Calculated properties

At the GGA-PBEsol level, a (112̄0)-oriented Hf₂GaC surface (space group R3̄m) (8.1 Å film) shows a density of states within about 0.2 eV of the Fermi level of 0.581 states/eV per atom.
According to MS-PBEl, a (100)-oriented IrPt₃ surface (space group P4/nmm) (8.2 Å film) has a density of states within about 0.2 eV of the Fermi level of 1.627 states/eV per atom.
At the r²SCAN level, a (100)-oriented ThAsS surface (space group P4/nmm) (4.0 Å film) shows a density of states within about 0.2 eV of the Fermi level of 0.611 states/eV per atom.
According to rMS-RPBEl, an atomically thin sheet of FeNiSe₄ (space group C2/m) (2 layers) has a density of states within about 0.2 eV of the Fermi level of 0.462 states/eV per atom, a spin polarisation near the Fermi level of -44.14 % and a largest spin moment on one atom of 1.502 μB.
At the r²SCAN level, Li₂NbF₆ (space group P3̄1m) shows a density of states within about 0.2 eV of the Fermi level of 1.484 states/eV per atom.
At the TM level, a (010)-oriented La₂Cu₂O₅ surface (space group Pbam) (10.4 Å film) shows a density of states within about 0.2 eV of the Fermi level of 0.317 states/eV per atom.
According to r²SCAN, a (100)-oriented VIr₈Ni₂ surface (space group C2/m) (6.5 Å film) has a density of states within about 0.2 eV of the Fermi level of 0.996 states/eV per atom.
At the GGA-PBEsol level, a (111)-oriented YGa₃ surface (space group Pm3̄m) (12.2 Å film) shows a density of states within about 0.2 eV of the Fermi level of 0.364 states/eV per atom.
According to HSE12s, a (100)-oriented ScZr₂Au₆ surface (space group C2/m) (8.6 Å film) has a density of states within about 0.2 eV of the Fermi level of 0.446 states/eV per atom.
At the r²SCAN level, a (0001)-oriented TiCo₃ surface (space group P6₃/mmc) (18.5 Å film) (remark: doubtful) shows a density of states within about 0.2 eV of the Fermi level of 0.782 states/eV per atom, a spin polarisation near the Fermi level of -75.52 % and a largest spin moment on one atom of 1.581 μB.
According to r²SCAN+SOC, a (100)-oriented Pd₆Au₂Ag surface (space group C2/m) (8.4 Å film) has a density of states within about 0.2 eV of the Fermi level of 1.286 states/eV per atom.
According to MS-B86bl, a (101̄0)-oriented MgAl₂B₆ surface (space group P6/mmm) (4.5 Å film) has a density of states within about 0.2 eV of the Fermi level of 0.330 states/eV per atom.
According to HSE, a (100)-oriented Cu₈Si surface (space group I4/mmm) (15.0 Å film) has a density of states within about 0.2 eV of the Fermi level of 0.230 states/eV per atom.
At the r²SCAN+D3(BJ)-ATM level, a (110)-oriented WRu₂Zn surface (space group P4/mmm) (6.5 Å film) shows a density of states within about 0.2 eV of the Fermi level of 0.877 states/eV per atom.
According to HSE, a (001)-oriented Ti₂TaNb₃ surface (space group P1̄) (13.8 Å film) has a density of states within about 0.2 eV of the Fermi level of 1.089 states/eV per atom.
According to MGGAC, a film, in (100) orientation, of SrMgAg (about 8 Å thick (on the ordered crystal's own axes), with Au for the outermost Ag) has a density of states within about 0.2 eV of the Fermi level of 0.519 states/eV per atom.
According to MS-PBEl, MgLaYAg (space group P4mm) has a density of states within about 0.2 eV of the Fermi level of 0.922 states/eV per atom and a mean Fermi velocity of 2.709 10⁵ m/s.
At the r²SCAN level, the (101) surface of Zr4NiGa (space group P4/mcc) (6.1 Å film) shows a density of states within about 0.2 eV of the Fermi level of 1.147 states/eV per atom.
At the r²SCAN+rVV10 level, a (110)-oriented VCo₄Al₅ surface (space group P4/mmm) (5.9 Å film) (remark: doubtful) shows a density of states within about 0.2 eV of the Fermi level of 0.383 states/eV per atom, a spin polarisation near the Fermi level of 11.12 % and a largest spin moment on one atom of 1.891 μB.
According to HSEsol, a (112̄0)-oriented LaFe surface (space group R3̄m) (3.9 Å film) (remark: doubtful: the run may have ended in a false, metastable or unconverged electronic or spin state) has a density of states within about 0.2 eV of the Fermi level of 0.772 states/eV per atom and a spin polarisation near the Fermi level of -3.19 %.
According to r²SCAN, a (100)-oriented Mg₄Ag₃ surface (space group I4/mmm) (6.6 Å film) has a density of states within about 0.2 eV of the Fermi level of 0.257 states/eV per atom.
At the GGA-PBEsol level, a (100)-oriented Ni₇In₃ surface (space group C2/m) (19.5 Å film) shows a density of states within about 0.2 eV of the Fermi level of 0.973 states/eV per atom.
At the HSE level, a (100)-oriented Fe₃Pt₄Ni₂ surface (space group C2/m) (7.8 Å film) (remark: doubtful: the cells may be in different spin or electronic states, so their differences needn't come from the stated change) shows a density of states within about 0.2 eV of the Fermi level of 0.276 states/eV per atom and a spin polarisation near the Fermi level of -7.07 %.
At the HSE level, ZrPd2Al5 (space group I4/mmm) shows a density of states within about 0.2 eV of the Fermi level of 0.161 states/eV per atom.